Computed values

r²SCAN run on Mo3Si in Pm-3n, Cr3Si-type structure, in tension along [110], other stresses relaxed finished: Cauchy stress at 1% tensile strain = 3.24 GPa, Cauchy stress at 2.5% tensile strain = 7.76 GPa, Cauchy stress at 5% tensile strain = 14.4 GPa, Cauchy stress at 7.5% tensile strain = 20.0 GPa, Cauchy stress at 10% tensile strain = 24.3 GPa, Cauchy stress at 12.5% tensile strain = 27.4 GPa
ωB97M-V/SMD//B3LYP-D4 run on first transition state in the aqueous cleavage of the Ge-O bond of Ge(OH)3-OH by F⁻, 3 further explicit waters, etchant at 1 mol/L, associative path; at this point: Ge-F forms finished: WBI of the forming Ge–F bond = 0.17
harmonic transition-state theory on rev-vdW-DF2 run on *CH3OH → *CH3O + *H on Ir(211) predosed with fluorine to 12.8 atoms nm⁻², A = 1.09 nm² (remark: this method missed its lab check on clean surfaces' barriers; the barrier may be far too high, as the path may not begin at the reactant's lowest pose; any barrier to entering the layer is left out) finished: log10(reaction probability per collision from the gas) at 300 °C, site blocking by the layer ignored = -5.1
LAK on r2SCAN geometries run on a-InGaZnO4 (cooling rate 3 K/ps), O atom (neighbours Ga at 1.77 Å (which has 3 O), Zn at 1.96 Å (4 O), In at 2.19 Å (5 O); 3.48 Å from the defect) at an O vacancy (charge +2; the missing O was bonded to 1 Ga and 2 Zn; nearest metals Zn at 2.2 Å, Ga at 2.7 Å, Zn at 2.8 Å, Zn at 3.0 Å and Ga at 3.5 Å) (remark: such values missed their lab check; a learned potential made the glass; includes a lasting rearrangement of the glass) finished: ¹⁷O NMR quadrupolar coupling parameter C_Q = -4.10 MHz, ηQ = 0.44
harmonic transition-state theory on optB88-vdW//rev-vdW-DF2 run on reaction HI* → H* + I* on Ru(0001) precovered with 1.3 dmpd per nm², 1.59 nm² cell, dmpd: 2,4-dimethylpentadienyl (remark: the same calculation in rev-vdW-DF2 missed its lab check on clean surfaces' barriers; an adsorbed state may be short-lived; the saddle is mainly another motion than the bond's breaking) finished: log₁₀ of the forward rate constant kf (s⁻¹) at 200 °C = 10.9, log₁₀ of the forward rate constant kf (s⁻¹) at 300 °C = 11.2, log₁₀ of the forward rate constant kf (s⁻¹) at 400 °C = 11.4
r2SCAN+rVV10 run on bare (001) surface of monoclinic ZrO2, C atom (in C2H5O; bonded to 3 H and C) of reacted EtOH (split into C2H5O (on Zr) and H (on O)), adsorption density 0.93 nm⁻² (remark: the surface is metastable, as it has a lower form; other products may be lower) finished: bonded C–H distance = 1.09 angstrom, d_C-C = 1.51 angstrom, height relative to the topmost heavy atom of the surface before adsorption = 2.5 angstrom
transition-state theory on RPBE//r2SCAN+rVV10 run on Si(110) surface with all other surface sites capped by H, reaction CH3* + H* → CH4(g) (recombinative desorption) at two top atoms that face each other across a trough (Ge-CH3 and Ge-H), surface supercell of 1.25 nm² (remark: r2SCAN+rVV10 missed its lab check on barriers; a state with two lone dangling bonds may have a lower, spin-polarized form) finished: log10 of the rate constant in s⁻¹ from the start of the path at 400 °C = -2.9, log10 of the rate constant in s⁻¹ from the start of the path at 600 °C = 0.8, log10 of the rate constant in s⁻¹ from the start of the path at 800 °C = 3.1, log10 of the rate constant in s⁻¹ from the start of the path at 1000 °C = 4.7
HSE06-D3(BJ)//r2SCAN+rVV10 run on hydrogen-terminated silicon (111) with one Si-H bond per top-layer atom, etch step (*Si)SiI3 + I2(g) → *SiI + SiI4(g) (I2 breaking the last Si-Si back bond; once the site has reacted with 2 HI), in-plane cell area of 1.15 nm² (remark: not checked against measurements; may include the relief of strain in an etched pit; other bonds change too) finished: reaction energy ΔEr (free reactants → free products) = -1.38 eV, reaction energy before product desorption (relative to isolated reactants) = -1.84 eV, desorption energy of the gas-phase product = 0.46 eV
r2SCAN+rVV10 run on clean Mo(110), gain peak (mostly the C-O stretch of O bonded to C and Mo) in the infrared difference spectrum (after less before, reacting groups only, field normal to the surface, 20 cm-1 line width) of the step W(CO)6 → W(CO)5* + CO*, simulation cell of 1.1 nm² (remark: not checked against measurements; the product may have lower forms) finished: increase in IIR per cell, reported as one line of the same peak amplitude = 6.8 km/mol
HSE run on A-type lanthanum(III) oxide, lithium at the lanthanum position (remark: this charge state isn't settled) finished: nearest-neighbour Li–O distance, charge state +2 = 1.95 angstrom, off-center displacement of Li (charge state +2) = 0.72 angstrom, nearest-neighbour Li–O distance, charge state +1 = 1.97 angstrom, off-center displacement of Li (charge state +1) = 0.72 angstrom, nearest-neighbour Li–O distance, charge state 0 = 1.99 angstrom, off-center displacement of Li (charge state 0) = 0.59 angstrom
r2SCAN-D4/SMD//B3LYP-D4 run on combined attack of HF and H3O⁺ on a Ga(OH)F(H2O)-OGa(OH)2(H2O) cluster representing Ga2O3 with Ga–O bond rupture in aqueous medium, 3 more waters included explicitly, 1 mol dm⁻³ etchant with its components already associated, metal first takes up the new ligand (remark: this method missed its lab check; includes the metal's uptake of water; the metal may hold too few waters; forms with a further bridge, which can be much lower, were left out) finished: complexation free energy at 25 °C (reactant complex minus separated reactants) = -59.1 kJ mol⁻¹, G(TS1) − G(separated reactants) for Ga–F formation at 25 °C = -49.7 kJ mol⁻¹, relative Gibbs energy of intermediate 1 (bond intact, new group other than H2O on the metal center, 25 °C, separated reactants = 0) = -79.0 kJ mol⁻¹, Gibbs free energy of the second transition state (H transfer) relative to the separated reactants at 25 °C = -52.8 kJ mol⁻¹, Gibbs free energy of the second intermediate (bond intact, new non-water ligand on the metal) relative to the separated reactants at 25 °C = -48.2 kJ mol⁻¹, Gibbs free energy change from the isolated reactants to transition state 3 (gallium–oxygen bond scission) at 25 °C = -48.2 kJ mol⁻¹
r2SCAN on HSE06 geometries run on HfZrO4 in Pc, Si on Hf's site next to Si on Hf's site, polar orthorhombic phase, Hf and Zr in alternate (001) planes, charge +1, spin 1/2, about C1 symmetry, nucleus: Zr with 7 O at 2.04 to 2.33 Å, 2.33 Å from the atom with the most spin (remark: a lower, rearranged state exists; the isotropic part lacks core polarization; in a test radical the isotropic part was over 25% off the all-electron value) finished: axial hyperfine parameter b of ⁹¹Zr (defined by A∥ = a + 2b) = 0.39 MHz
r2SCAN+rVV10 run on Ge(100)-(2×1), with one H on each dimer atom, band of the antisymmetric deformation of CH3 bonded to N (mixed with the antisymmetric deformation of CH3 bonded to C; 2 modes per cell) at the reacting site after the step Ge-H* + Hf(NEtMe)4 → Ge-NEtMe* + HfH(NEtMe)3, 1.3 nm² cell (remark: the product may have lower forms) finished: lowest harmonic frequency in the band = 1465 cm-1, max. harmonic freq. in the band = 1495 cm-1
ωB97M-V/SMD//B3LYP-D4 run on the aqueous cleavage of the Zr-O bond of ZrF3-OSi(OH)3 (a cluster model of a silicate of Zr) by OH⁻, 3 further explicit waters, etchant at 1 mol/L, hydrolysis (remark: this method missed its lab check; the change with temperature is unreliable; the metal has fewer neighbors than in many solids, so may react far more easily than its film; the metal may hold too few waters; ωB97M-V's barriers on metals are below measured ones; forms with a further bridge, which can be much lower, were left out) finished: effective activation Gibbs energy at 80 °C (maximum rise above the lowest preceding minimum, reactants included) = 46.2 kJ mol⁻¹, log₁₀(k_TST/s⁻¹) per bond (80 °C, [etchant] = 1 M) = 6.0
r2SCAN+rVV10 run on fluorinated (110) surface of rutile SnO2 bearing 9.3 F atoms per nm², reaction Sn* + NMe3(g) → Sn(NMe3)* at a top Sn atom (originally bonded to 5 O and 1 F), cell area 1.29 nm² (remark: not checked against measurements; a state may be metastable; sensitive to the slab's thickness) finished: reaction energy of ligand uptake = -0.47 eV
ωB97M-V with measured sublimation enthalpies and rev-vdW-DF2's formation energy of the solid run on reaction 5 Ti(CH3)2Cp2(g) + 12 SiHCl3(g) → Ti5Si3(s) + 9 SiCl4(g) + 10 CpH(g) + 5 C2H4(g) + 6 H2(g) (remark: this method missed its lab check) finished: reaction enthalpy at 298 K = 5.27 eV
RPBE run on isolated Cu adatom on Al(111) whose top layer contains Ta at a fraction of 1/4 (remark: the same calculation in r2SCAN+rVV10 missed its lab check on metal adatoms; the adatom is metastable, as it's lower once it enters or rearranges the surface; the added element's arrangement is assumed) finished: adatom binding energy relative to the free atom (negative = bound) = -2.448 eV
r2SCAN+rVV10 run on (101) face of alpha-cristobalite SiO2 with 2.4 O-bound trimethylsilyl groups and 2.4 OH groups per square nanometre, surface Si atom (bonded to O and 2 C, and to Si of the adsorbate; 1.4 Å below the adsorbate-free surface's top heavy atom) beside reacted SiF2 (turned into CH3F2Si (with CH3 from the slab, on Si)), adsorption density 0.61 nm⁻² (remark: one of several forms of this termination; other products may be lower) finished: bonded Si–O distance = 1.67 angstrom, min. Si-C bond distance = 1.86 angstrom, d_max(Si–C) = 1.87 angstrom, Si–Si bond distance to the adsorbed species = 2.37 angstrom
r²SCAN run on amorphous In-Ga-Zn-O (In:Ga:Zn = 5:1:6), O atom (bonded to 2 In and 2 Zn; 3.27 Å from the defect) at interstitial H (charge -1; as a hydroxyl; nearest metals Zn at 2.6 Å, In at 2.7 Å, Ga at 2.8 Å, Zn at 2.8 Å and In at 2.8 Å) (remark: such values missed their lab check; a learned potential made the glass; it may ionize in a larger cell; metals trap two of the electrons, and in HSE06 such forms are almost never as stable as charge +1) finished: ¹⁷O NMR quadrupolar coupling parameter C_Q = 2.67 MHz, ηQ = 0.42
GGA-PBEsol run on HfO2(-111) (monoclinic, hydroxylated, terminal OH 2.3/nm², bridging OH 2.3/nm²), band of the rock of CH2 bonded to C and Si (mixed with the rock of CH2 bonded to two C; the lower in wavenumber of 2 such; one mode per cell) at the reacting site after the step O-H* + Si(nPr)Cl3 → O-Si(nPr)Cl2* + HCl, simulation cell of 1.3 nm² (remark: not checked against measurements; the product may have lower forms; rough, from few k-points) finished: in-plane infrared intensity Ix + Iy per cell = 43 km/mol
HSE06-D3//r2SCAN+rVV10 run on TaCl5 on hydroxylated wurtzite ZnO(0001) (5.6 bridging OH/nm²), molecular adsorbate, areal density 0.92 nm⁻² (remark: not checked against measurements; the slab has an unscreened polarization field; at best metastable, as a reacted form is lower in r2SCAN+rVV10; a bond of the surface opens) finished: electronic adsorption energy ΔE_ads, exothermic negative = -4.49 eV
r2SCAN+rVV10//rev-vdW-DF2 run on reaction Ni(iPr-dad)2* → Ni(CH3CH(CH3)NCHCHNC(CH3)CH3)(iPr-dad)* + H* on Ni/Si-terminated NiSi(111) precovered with 1.3 N(CH3)2 per nm², 1.54 nm² cell, iPr-dad: 1,4-diisopropyl-1,4-diazabutadiene (remark: the same calculation in rev-vdW-DF2 missed its lab check on clean surfaces' barriers) finished: activation energy from the adsorbed reactant = 0.68 eV, ΔΔE_TS (covered − clean, each vs. gas phase) = 0.67 eV
r²SCAN run on CuAl2 in I4/mcm, free-standing 0.57 nm thick (110) film, 5 atomic layers, both faces Al-terminated and cut 1.35 Å above the next Al layer, with 4.9 N atoms/nm² adsorbed in an ordered layer on the top face, 300 K, current along [1-1-1] (remark: not checked against measurements) finished: ballistic conductance ratio G/G_clean (same crystallographic direction) = 0.824
G0W0@ωB97X-D3(BJ)//ωB97X-D3(BJ) run on gaseous Ga(Me-amd), name: (N,N'-dimethylacetamidinato)gallium (remark: not checked against measurements) finished: vertical ionization energy from occupied level 2 (counted from the HOMO, degenerate levels as one) = 7.8 eV, vertical ionization energy from occupied level 3 (counted from the HOMO, degenerate levels as one) = 10.6 eV, vertical ionization energy from occupied level 4 (counted from the HOMO, degenerate levels as one) = 11.6 eV, vertical ionization energy from occupied level 5 (counted from the HOMO, degenerate levels as one) = 12.1 eV, vertical ionization energy from occupied level 6 (counted from the HOMO, degenerate levels as one) = 13.5 eV, vertical ionization energy from occupied level 7 (counted from the HOMO, degenerate levels as one) = 14.1 eV
GGA-PBEsol run on hafnium mononitride in #225, stretched along [111], otherwise unconstrained (remark: past the first instability in r2SCAN) finished: Cauchy stress at 35% tensile strain = 92.7 GPa, Cauchy stress at 37.5% tensile strain = 95.4 GPa, Cauchy stress at 40% tensile strain = 96.9 GPa, Cauchy stress at 42.5% tensile strain = 97.7 GPa, Cauchy stress at 45% tensile strain = 97.2 GPa, Cauchy stress at 47.5% tensile strain = 95.7 GPa
r2SCAN+rVV10 on rescaled r2SCAN geometries run on ruthenium oxide in #136, sulfur trapped by the ruthenium vacancy, S in 3-fold O coordination (remark: not checked against measurements; run without spin, though r2SCAN would give the crystal moments) finished: vacancy trapping energy of interstitial sulfur neglecting zero-point energy (positive when trapping is favorable) = 4.77 eV, Eb(S–vacancy) for interstitial S (positive = bound, incl. r²SCAN ZPE) = 4.80 eV
HSE06 on r2SCAN geometries run on amorphous In-Zn mixed oxide with a molar In-to-Zn ratio of 1:5, Zn atom (bonded to 4 O; 3.73 Å from the defect) at an O vacancy holding one H (charge +1; as H on metal; the missing O was bonded to 1 In and 3 Zn; nearest metals In at 2.0 Å, Zn at 2.1 Å, Zn at 2.3 Å, Zn at 3.1 Å and Zn at 3.2 Å) (remark: such values missed their lab check; a learned potential made the glass) finished: ⁶⁷Zn quadrupolar coupling constant C_Q = 18.7 MHz
transition-state theory with Eckart tunneling on PW6B95-D3(BJ)//ωB97X-D3(BJ) run on gas-phase protolysis TaH3Cp2 + CH3CH2OH → TaH2(CH3CH2O)Cp2 + H2 (remark: the same calculation in ωB97M-V missed its lab check on rates) finished: log₁₀ of the rate coefficient in cm³ molecule⁻¹ s⁻¹ at 100 °C in the high-pressure limit = -31.1, log₁₀ of the rate coefficient in cm³ molecule⁻¹ s⁻¹ at 200 °C in the high-pressure limit = -27.6, log₁₀ of the rate coefficient in cm³ molecule⁻¹ s⁻¹ at 300 °C in the high-pressure limit = -25.4, log₁₀ of the rate coefficient in cm³ molecule⁻¹ s⁻¹ at 400 °C in the high-pressure limit = -23.7
r2SCAN+rVV10//rev-vdW-DF2 run on the reaction Si(CH3)3(OCH(CH2N(CH3)2)(CH3))* → Si(CH3)2(OCH(CH2N(CH3)2)(CH3))* + CH3* on Cu(111) (remark: the same calculation in rev-vdW-DF2 missed its lab check) finished: activation energy from the adsorbed reactant = 1.57 eV, transition-state energy referenced to the vapour-phase reactant = 0.32 eV
G0W0@ωB97X-D3(BJ)//ωB97X-D3(BJ) run on gaseous MoCl5(thf), name: pentachloro(tetrahydrofuran)molybdenum (remark: not checked against measurements) finished: vertical ionization energy from occupied level 25 (counted from the HOMO, degenerate levels as one) = 16.1 eV, vertical ionization energy from occupied level 26 (counted from the HOMO, degenerate levels as one) = 18.1 eV, vertical ionization energy from occupied level 27 (counted from the HOMO, degenerate levels as one) = 18.2 eV, vertical ionization energy from occupied level 28 (counted from the HOMO, degenerate levels as one) = 20.8 eV, vertical ionization energy from occupied level 29 (counted from the HOMO, degenerate levels as one) = 20.8 eV, vertical ionization energy from occupied level 30 (counted from the HOMO, degenerate levels as one) = 24.2 eV
optB88-vdW//rev-vdW-DF2 run on dissociation of surface-bound cyclo[C(CH2CH3)CH2CH2CH2CH2] into cyclo[C(CH2CH3)CH2CH2CH2CH]* and H* on Ni2Al3(10-11) terminated by Al (remark: not checked against measurements) finished: ΔrE for separately adsorbed species = -0.42 eV
r2SCAN+rVV10 on rescaled r2SCAN geometries run on W in Im-3m, Ar migration by the interstitial mechanism (remark: not checked against measurements; the small cell strains the interstitial, raising its energy; the small cell strains the saddle, raising its energy) finished: activation barrier for 3D migration neglecting zero-point vibrational energy = 0.30 eV, 3D diffusion barrier with r2SCAN zero-point correction = 0.29 eV